Computed values

intermetallic Pd9Cu7 (Pm-3m, cubic) by r2SCAN → formation enthalpy -0.09 eV per atom
Mn2ScRuO6 (manganese scandium ruthenium oxide) (R3, rhombohedral) by r²SCAN+U → formation enthalpy -2.23 eV per atom
La2Pt (P21/c) by r2SCAN → formation enthalpy -0.89 eV per atom
K3Li2Be6F17 (potassium lithium beryllium fluoride) (R3, rhombohedral) by r²SCAN+rVV10 → formation enthalpy -3.40 eV per atom
O4SeTe (P21, monoclinic) by r²SCAN+rVV10 → formation enthalpy -0.93 eV per atom
ordered K2.5Na0.5P (P-6m2, hexagonal) by r2SCAN → formation enthalpy -0.36 eV per atom
rock-salt ClLi (Fm-3m, cubic) by HSE06 → formation enthalpy -1.95 eV per atom; vs measured: formation enthalpy -408.7 kJ/mol (298.15 K)
AsCu4KSe (R3m, rhombohedral) by LDA → formation enthalpy -0.21 eV per atom
AgAlCl4 (silver aluminum chloride) (I-4, tetragonal) by r²SCAN+rVV10 → formation enthalpy -1.45 eV per atom
KBaNb2O6 (P4/mmm) by r2SCAN → formation enthalpy -2.98 eV per atom
Zn2MnCr3O8 (P2/c) by r²SCANh → formation enthalpy -2.26 eV per atom
Al4CsKMnO9 (Cmcm, orthorhombic) by r²SCAN+U → formation enthalpy -2.83 eV per atom